Calculations on tetragonal Ta4Ni in I4/m with SevenNet-0 (machine-learned potential) (remark: doubtful: it relaxed to a cell whose proportions differ from the given one's by over 8%) yield a heat of formation of -0.12 eV/atom.